Computed values

Compound	Theory	Maximum C-C bond length within the adsorbate [Å]
cyclo[CH2CH2CH2CH2CH2CH2CH2CH2] adsorbed on Pt(111)	rev-vdW-DF2	1.54